Task: estimate the PBEsol+DMFT result for RbNbS3 (#36).
Answer: largest long-lived d-shell local moment in the paramagnetic state 0.036 μB and largest instantaneous d-electron local moment 1.643 μB

Task: estimate the DFT-PBEsol result for Sr2BiSbO2Te3 (#8).
Answer: hole effective mass (harmonic mean over directions) 0.305 m_e and Sr2Bi2O2Te3–Sr2Sb2O2Te3 mixing energy (C2/m endmembers as reference) -0.335 meV per atom

Task: estimate the M08-HX result for P substituting for Se (site 1 of 4) in In3Se2S (P3m1) (1 in 12).
Answer: total spin moment per cell 1 μB and largest atomic spin magnetic moment 0.300 μB

Q: What does rev-vdW-DF2 give for a freestanding sheet of MoReS4 (#12) (1 layer)?
A: The vacuum work function is 5.91 eV.

Q: What does DFT-HSE06 give for neutral Sb on the Se site (SbSe) (site 1 of 2) in Y6Ge2SbSe3 (#2) (36-atom cell, from the pure elements) (remark: doubtful: it includes the strain energy of another functional's geometry)?
A: The defect formation energy is 1.62 eV.

Q: What does HISS give for the (1 1 0) face of In2GeSTe2 (#107) (11.8 Å film) (remark: doubtful: it includes the strain energy of another functional's geometry)?
A: The surface formation energy is 0.03 J/m^2.

Task: estimate the DFT-r2SCAN result for a neutral Cr vacancy defect (VCr) in TiTaCr4 (#216) (24-atom cell).
Answer: mean outward NN displacement Δr around the defect -0.101 Å and maximum atomic displacement in the host lattice 0.101 Å

Q: What does DFT-r2SCAN give for a (11-20)-oriented slab of CoCuSn4 (about 9 Å thick ({110} on the underlying cubic axes), with Ag for the outermost Sn) (remark: doubtful)?
A: The magnetic moment is 0.09 μ_B/atom.

Q: What does MACE-MPA-0 (machine-learned potential) give for RuZn4 (#87)?
A: The formation enthalpy is -0.05 eV atom⁻¹.

Task: estimate the r2SCAN+SOC result for Mo3Zn (Pm-3n).
Answer: average DOS within approximately ±0.4 eV of the Fermi level 0.661 states/eV per atom

Q: What does DFT-r2SCAN give for the (100) surface of Pd8SbSe2 (C2/m) (20.9 Å film)?
A: The vacuum work function is 4.76 eV.

Q: What does DFT (LDA) give for a (001)-oriented slab of CsLiPbSe2 (about 10 Å thick (on the ordered crystal's own axes))?
A: The electron affinity is 2.61 eV.

Task: estimate the PBEsol+DMFT result for a neutral Te vacancy defect (VTe) (site 5 of 5) in WMo3Se3Te5 (#1) (24-atom cell).
Answer: largest long-lived d-shell local moment in the paramagnetic state 0.176 μB and largest instantaneous d-electron local moment 1.833 μB

Q: What does PBEsol+SOC give for a Ge-on-As substitution (GeAs) in Ba2Ca2As2O (#139) (1 in 10) (remark: doubtful: the moment doesn't fit the electron count, so bands are partly filled on this k-mesh)?
A: The total spin moment per cell is 0.772 μB, the largest atomic spin magnetic moment is 0.164 μB and the magnitude of the largest atomic orbital magnetic moment is 0.003 μB.

Q: What does DFT-PBEsol give for a (11-20)-oriented slab of SrRh2Zn (about 11 Å thick (on the ordered crystal's own axes), with Co for the outermost Rh)?
A: The average nearest-neighbor distance is 2.511 Å, the height difference Δz between the highest and lowest atoms is 8.737 Å and the separation between a replacement atom and the closest atom in the rest of the thin film is 2.373 Å.

Q: What does DFT-PBEsol give for the (11-20) surface of CuInS2 (R3m) (9.7 Å film)?
A: The surface formation energy is 0.43 J/m^2.

Q: What does DFT-HSE06 give for CoNiGe (#189)?
A: The computed band gap E_g is 0.00 eV.

Task: estimate the optB88-vdW result for a C-on-P substitution (CP) in Ga2AlN2P (#186) (1 in 6).
Answer: average DOS within approximately ±0.4 eV of the Fermi level 0.061 states/eV per atom

Task: estimate the DFT-HSE06 result for a Ga-on-Cd substitution (GaCd) in AgCdAlTe3 (#8) (1 in 6) (remark: doubtful).
Answer: total spin moment per cell 0.500 μB and largest atomic spin magnetic moment 0.127 μB

Q: What does PET-OMAD-S (machine-learned potential) give for Sn2Si5C (#8) (remark: without LO-TO splitting)?
A: The highest optical phonon frequency at Γ is 751 1/cm.

Q: What does r2SCAN+rVV10+SOC give for Ti5Sn3 (#193)?
A: The average DOS within approximately ±0.4 eV of the Fermi level is 0.821 states/eV per atom.

Q: What does DFT-r2SCAN give for a Rh-on-Al substitution (RhAl) in chalcopyrite silver aluminum diselenide (1 in 8)?
A: The unit-cell parameter a is 5.975 Å, the c-axis length is 11.03 Å, the mean dopant–neighbour distance over the 4 closest atoms is 2.433 Å and the lattice volume change on a per-atom basis is -0.021 %.

Task: estimate the DFT-r2SCAN result for a neutral Nb vacancy defect (VNb) (13-fold site) in Nb6FeSn2 (#157) (27-atom cell).
Answer: average DOS within approximately ±0.4 eV of the Fermi level 0.729 states/eV per atom

Q: What does DFT-HSE06 give for a (10-10)-oriented slab of HfAgZn (about 13 Å thick (on the ordered crystal's own axes), with Cu for the outermost Ag)?
A: The vacuum work function is 4.23 eV.

Q: What does DFT-r2SCAN give for the (1 1 0) face of Sc2In2GaN5 (#12) (12.1 Å film)?
A: The surface formation energy is 2.11 J/m^2.

Q: What does DFT-r2SCAN give for a neutral Na vacancy defect (VNa) in Cs2NaTlF6 (#225) (40-atom cell, from the pure elements)?
A: The defect formation energy is 6.96 eV.

Q: What does DFT-HSE06 give for YAl2InN4 (#10)?
A: The formation enthalpy is -0.92 eV atom⁻¹.

Q: What does GFN1-xTB (tight binding) give for BeCu2Cl4 (#121)?
A: The bulk elastic modulus is 34 GPa.

Task: estimate the DFT-PBEsol result for the (0 1 0) face of WRh5 (#38) (4.1 Å film).
Answer: surface formation energy 3.06 J/m^2

Q: What does DFT-r2SCAN give for Hf2TiN2O3 (#38)?
A: The formation enthalpy is -2.92 eV atom⁻¹.

Q: What does vdW-DF-cx give for the (0 0 1) face of Ti3ZnAl (#63) (7.8 Å film)?
A: The computed band gap E_g is 0.00 eV.

Q: What does DFT-PBEsol give for a Br-on-Se substitution (Br_Se) (next to 3 Ta) in a sheet of VTaCSe2 (5.56% Br) (remark: doubtful)?
A: The vacuum work function is 4.59 eV.